Computed values

HSE06 hybrid DFT predicts that Sn at the In position (Sn(In)) (4-fold site) in tetragonal InTe (1 out of 16) (remark: doubtful) has an energy of substitution of 1.09 eV. DFT-LDA predicts that neutral Sc on the Ga site (Sc(Ga)) in ScTi2Ga4 (I4/mmm) (28-atom supercell, elemental reference states) (remark: doubtful: it includes the strain energy of another functional's geometry) has a formation enthalpy of 1.22 eV. LAK predicts that WC-type NbN (P-6m2) has a DOS within ~0.4 eV of EF of 0.106 states/eV per atom. r2SCAN+D3(BJ) gives a LuBiO3(100) slab (Pnma) (12.2 Å slab) an ionization potential of 5.71 eV. DFT (PBEsol) predicts that N at the O position (N(O)) in LaTiO3 (R-3c) (1 out of 18) has an energy of substitution of 2.12 eV. HISS+SOC predicts that a two-dimensional (2D) nanosheet of ZrS2I2 (C2/m) (4 layers thick) has an ionization potential of 6.80 eV. DFT (PBEsol) predicts that neutral Pd on the Se site (Pd(Se)) in Pd2Se3 (R-3c) (30-atom supercell) has an average outward breathing displacement of the defect's nearest neighbours of 0.012 Å and a max. displacement of host atoms of 0.294 Å. r2SCAN meta-GGA gives a CuInSn2(110) slab (P4/mmm) (11.3 Å slab) an average nearest-neighbor distance of 2.862 Å, a height difference between the highest and lowest nuclei in the film of 9.490 Å and a minimum atomic pair distance r_min of 2.634 Å.